Computed values

## a-InGaZnO4 (low density, 5.53 g/cc), O atom (bonded to 3 In and 1 Zn; 3.33 Å from the defect) at interstitial H (charge -1; as H on metal; nearest metals In at 1.8 Å, In at 2.0 Å, In at 3.3 Å, Zn at 3.4 Å and Ga at 3.4 Å)
r²SCAN results
remark: such values missed their lab check; a learned potential made the glass; usually not the lowest form at this charge
¹⁷O NMR quadrupolar coupling parameter C_Q: 3.69 MHz
quadrupole asymmetry parameter η: 0.30